Computed values

Q: What does vdW-DF2 give for ruthenocene adsorbed on clean IrO₂(110) (coverage 0.83 × 10¹⁴ cm⁻², molecular state) (remark: the same calculation in r2SCAN+rVV10 missed its lab check; partly dissociated, with a bond stretched by over 18%; distant slab atoms move, so it may depend on the cell's size; the thin slab distorts)?
A: The binding energy to the surface (negative if bound) is -1.98 eV.

Q: What does G0W0@ωB97X-D3(BJ)//ωB97X-D3(BJ) give for gaseous MoO2Cl2(NHMe2) (name: dichloro(dimethylamine)dioxomolybdenum) (remark: not checked against measurements)?
A: The E_B of occupied level 1 (numbered from the HOMO, degenerate levels grouped) is 10.8 eV, the E_B of occupied level 2 (numbered from the HOMO, degenerate levels grouped) is 11.1 eV, the E_B of occupied level 3 (numbered from the HOMO, degenerate levels grouped) is 11.6 eV, the E_B of occupied level 4 (numbered from the HOMO, degenerate levels grouped) is 11.8 eV, the E_B of occupied level 5 (numbered from the HOMO, degenerate levels grouped) is 11.9 eV and the E_B of occupied level 6 (numbered from the HOMO, degenerate levels grouped) is 12.3 eV.

Q: What does harmonic transition-state theory on RPBE//rev-vdW-DF2 give for MoCl₅_ads + Si_ads → MoCl₄_ads + SiCl_ads on the tetragonal MoSi₂(110) surface terminated by both Mo and Si?
A: The log10 of the forward rate coefficient in s⁻¹ per surface site at 200 °C, for unit coverages of the reactants is 6.3, the log10 of the forward rate coefficient in s⁻¹ per surface site at 300 °C, for unit coverages of the reactants is 7.4, the log10 of the forward rate coefficient in s⁻¹ per surface site at 400 °C, for unit coverages of the reactants is 8.3 and the log10 of the site-normalized backward rate constant in s⁻¹ at unit coverages, 300 °C is 3.6.

Task: estimate the B3LYP-D4/C-PCM result for the first transition state (TS1) in the aqueous reaction of F⁻ with Ti(OH)F₂-OTi(OH)₃ (TiO₂ model cluster, Ti-O scission) (3 further explicit waters, etchant at 1 mol/L, a path on which the metal first binds the new group; at this point: Ti-F forms and H transfer).
Answer: Ti–O distance to the leaving group 1.951 Å, imaginary frequency magnitude 51 cm^-1, length of the partially formed Ti-F bond 3.246 Å and bond angle between the attacking and departing groups 72 degrees

Task: estimate the r2SCAN on r2SCAN+rVV10 geometries result for a Cl atom (bonded to Al of the surface) of intact adsorbed SnCl4 on bare alpha-Al₂O₃ (0001) (θ = 0.73 nm⁻²) (remark: partly dissociated, with a bond stretched by over 18%; at best metastable, as a reacted form is lower).
Answer: Cl Bader charge (ground state) -0.73 e, Bader charge on Cl in the core-hole state, including the charge of the hole 0.00 e and Bader electrons gained by the adsorbate upon core-hole creation (overestimates the charge transfer) 0.19

Q: What does r²SCAN give for a Zn atom (bonded to 4 O; 3.82 Å from the defect) at an O vacancy holding two H (charge +2; as one H on metal and a hydroxyl; the missing O was bonded to 2 In and 2 Zn; nearest metals Zn at 1.9 Å, In at 2.2 Å, In at 2.5 Å, Zn at 2.6 Å and Ga at 3.3 Å) in a-InGaZnO (In:Ga:Zn = 1:1:2) (remark: not checked against measurements; a learned potential made the glass; without the cell's charged background, about 0.2 eV higher per unit of positive charge; with the core hole its sign may differ)?
A: The initial-state chemical shift of the Zn 1s binding energy from its mean in the defect-free film is 0.04 eV and the initial-state contribution to the Zn 1s binding energy shift, referenced to the same atom with no defect present is -0.10 eV.

Task: estimate the HISS result for an N vacancy near the pseudomorphic Al₀.₅Ga₀.₅N/GaN(0001) interface (6.1 Å into the Al₀.₅Ga₀.₅N from interface 1, the Ga-face (0001) of GaN against Al₀.₅Ga₀.₅N, site bonded to 2 Al + 2 Ga) (remark: one site in one model; the same calculation in HSE06 missed its lab check).
Answer: effective electron correlation energy, U_eff, of the defect in charge state +2 -0.04 eV, effective electron correlation energy, U_eff, of the defect in charge state +1 2.83 eV and effective electron correlation energy, U_eff, of the defect in charge state 0 0.30 eV

Q: What does RPBE//rev-vdW-DF2 give for N(ads) on Ru(0001) predosed with Cl to 5.9 atoms per nm² (in-plane cell area 1.02 nm²) (remark: the same calculation in rev-vdW-DF2 missed its lab check on clean surfaces)?
A: The E_f (vs. NH₃(g), H₂(g)) is 0.59 eV and the change in adsorption energy relative to the clean surface (positive = weaker binding) is 0.54 eV.

Task: estimate the HSE result for a substitutional bromine impurity at the fluorine site (BrF) in beta-yttrium(III) fluoride (site 4c, coordination 3 Y + 8 F, d_mean = 2.63 Å).
Answer: nearest-neighbor Br-Y distance (charge state 0) 2.61 Å, displacement of Br from the lattice site in charge state 0 0.14 Å, nearest-neighbor Br-Y distance (charge state -2) 2.66 Å, displacement of Br from the lattice site in charge state -2 0.28 Å, nearest-neighbor Br-Y distance (charge state -3) 2.67 Å and displacement of Br from the lattice site in charge state -3 0.31 Å

Q: What does r²SCAN give for an added Ta atom in Ti5Si3 in P63/mcm (having taken the site of one Ti, which it pushed off)?
A: The Ta magnetic moment is 0 μ_B, the V_rel is 13.6 Å³, the nearest Ta–Si separation is 2.59 Å and the nearest Ta–Ti separation is 3.11 Å.

Q: What does r2SCAN molecular dynamics give for the recoil ejection of AlBr from the surface of surface obtained by adding 1.2 Br atoms per nm² to bare Al(111) (COM kick to AlBr along the outward normal, E_recoil = 2.963 eV, 6 Al-Al bonds to slab, group's Al at depth 2.37 Å from topmost atom, A_cell = 0.83 nm², T = 0 K, one run)?
A: The change in potential energy ΔU at t = 23.37 fs is 0.11 eV, the change in potential energy ΔU at t = 46.72 fs is 0.44 eV, the change in potential energy ΔU at t = 70.09 fs is 0.98 eV, the change in potential energy ΔU at t = 101.26 fs is 1.73 eV, the change in potential energy ΔU at t = 144.11 fs is 2.13 eV and the change in potential energy ΔU at t = 202.55 fs is 2.52 eV.

Task: estimate the HSE06 ΔSCF on r2SCAN+rVV10 geometries result for a Cl atom (bonded to Si, and to Al of the surface) of intact adsorbed SiMe3Cl on AlN(0001) slab with three F adatoms per four first-layer Al atoms (θ = 1.00 nm⁻²) (remark: not checked against measurements; the slab has an unscreened polarization field; at best metastable, as a reacted form is lower; a bond of the surface opens).
Answer: Cl 2p3/2 binding energy shift relative to Cl bonded to Si in gas-phase trimethylchlorosilane 1.36 eV

Task: estimate the DFT-LDA result for yttrium-doped Al₀.₆₇Sc₀.₃₃N, hexagonal BN-like polymorph with planarity enforced, 16.7% cation-site doping (Al₂₄Sc₁₆Y₈N₄₈ SQS supercell, one configuration, coherent with wurtzite (0001) at +2% biaxial strain) (remark: not checked against measurements).
Answer: unit-cell dimension a 3.460 Å and c 4.469 Å

Task: estimate the DD-PBE0 on HSE06 geometries result for the sodium–boron complex (Naᵢ–B_Si) in α-quartz silicon(IV) oxide (charge +1, spin 1/2, about C1 symmetry, nucleus: Na with 6 O at 2.20 to 2.62 Å, part of the defect, 2.26 Å from the atom with the most spin) (remark: not fully relaxed; the isotropic part lacks core polarization).
Answer: ²³Na isotropic hyperfine coupling constant -4.90 MHz and axial component (A∥ − A_iso)/2 of the sodium-23 hyperfine tensor 0.97 MHz

Q: What does transition-state theory on RPBE-D3(0) on r2SCAN+rVV10 geometries give for one N atom on free-standing monolayer 1H-WS₂ with a double S vacancy spanning both faces at minimum separation (remark: not checked against measurements; bonds of the sheet break open; only between two bound sites, not for getting free; leaving the opening costs more; rough, by a factor of ten or more; no tunnelling)?
A: The log_10[k(25 °C)/s⁻¹] for crossing the sheet-penetration barrier from the site where it lands is 6.8 and the log_10[k(400 °C)/s⁻¹] for crossing the sheet-penetration barrier from the site where it lands is 10.3.

Q: What does HSE give for a nitrogen substitutional (NC) in cubic carbon (C) in Fd3̄m (total magnetization (μB): 1 for q = 0, 0 for q = -1) (remark: such values missed their lab check)?
A: The E_rel (q = 0, from the q = -1 geometry) is 0.31 eV, the Huang–Rhys factor in charge state 0, starting from the geometry of charge state -1 is 3.5, the effective phonon frequency ħΩ for charge state 0 in the 0/-1 configuration coordinate diagram is 90 meV, the E_rel (q = -1, from the q = 0 geometry) is 0.33 eV, the Huang–Rhys factor in charge state -1, starting from the geometry of charge state 0 is 3.7 and the effective phonon frequency ħΩ for charge state -1 in the 0/-1 configuration coordinate diagram is 90 meV.

Task: estimate the r²SCAN result for antimony on the gallium site (SbGa) in gallium(III) antimonide (GaSb) (most favourable atomic arrangement for each defect charge) (remark: not checked against measurements).
Answer: isotropic elastic dipole in charge state 0 (positive for lattice expansion) 8.5 eV

Q: What does PBEsol + defect scattering theory give for interstitial O next to a vacancy of Al in Pt2Al3 in P-3m1 (vacancy on the 1a Al site) (remark: not checked against measurements; only metastable, as the same atoms are lower as a pair)?
A: The orientationally averaged specific residual resistivity (dilute limit) is 37.6 μΩ cm per at.%.

Task: estimate the HSE result for a Ti vacancy in a stack of amorphous ZrO2 between TiN(001) electrodes with 5.2 more O per nm² (in the electrode's outer plane at interface 1, at a site bonded to 5 N + 1 O, 8.6×10¹³ per cm²) (remark: one site in one model; includes another atom's leaving its site; includes a wider rearrangement of the stack; a hybrid's energy for a metal is a doubtful reference; not checked against measurements).
Answer: formation energy (E_F = electrode Fermi level, μ_Ti from hcp Ti) 4.35 eV

Q: What does HSE06+D3(BJ) give for V_O near the interface of amorphous Al₂O₃ deposited on monolayer MoS₂ (6.2 Å from interface 1 in a-Al₂O₃, coordinated by 3 Al) (remark: one site in one model; one charge is only metastable; this method missed its lab check; includes rebonding)?
A: The vertical 0 → +1 transition level above the valence band maximum of monolayer MoS₂ is 0.67 eV, the E_relax after vertical transition (0 → +1) is 1.83 eV and the configuration coordinate displacement ΔQ for the +1/0 transition is 5.7 amu^½ Å.

Q: What does r²SCAN give for an O atom (neighbours Ga at 1.95 Å (which has 5 O), In at 2.11 Å (5 O), Ga at 2.17 Å (4 O), In at 2.26 Å (6 O); 2.43 Å from the defect) at an O vacancy with one H 2.8 Å away (charge -1; as H on metal; the missing O was bonded to 2 In and 2 Ga; the metals nearest to the vacant site are In at 1.8 Å, Ga at 1.9 Å, In at 2.2 Å, Ga at 2.5 Å and Ga at 3.6 Å) in amorphous indium gallium oxide with an atomic In:Ga ratio of 2:1 (remark: such values missed their lab check; a learned potential made the glass; metals trap two of the electrons, and in HSE06 such forms are almost never as stable as charge +1; includes a lasting rearrangement of the glass)?
A: The ¹⁷O QCC (C_Q) is 2.49 MHz and the asymmetry η_Q of the quadrupole coupling tensor is 0.77.

Task: estimate the ωB97M-V/SMD//B3LYP-D4 result for the first transition state in the aqueous cleavage of the Al-N bond of Al(OH)2(H2O)-NHAl(OH)2(H2O) (a cluster model of AlN) by oxalic acid (3 further explicit waters, etchant at 1 mol/L, a path on which the metal first binds the new group; at this point: Al-O forms).
Answer: Al-N Wiberg bond order (bond to the leaving group) 0.47, IAO charge on the central Al atom 1.47 e, IAO charge on the leaving N -1.04 e and Wiberg bond index of the forming Al–O bond 0.21

Task: estimate the RPBE on rescaled r2SCAN geometries result for the substitutional-interstitial Ti-N pair (Ti on the Al site) in cubic ruthenium monoaluminide (RuAl) in Pm3̄m (CsCl-type structure, 108-site supercell, separation 1.88 Å, 4 shared host neighbours, N with 1 Al and 4 Ru neighbours) (remark: not checked against measurements).
Answer: pair binding energy (positive when binding is favorable) 0.398 eV

Q: What does ωB97M-V//ωB97X-D3(BJ) give for the reactant complex of the gas-phase insertion TaH3Cp2 + SiF2 → TaH2(SiHF2)Cp2 (2S+1 = 1) (remark: not checked against measurements)?
A: The relative enthalpy at 298 K (vs. separated reactants) is -50.9 kJ/mol.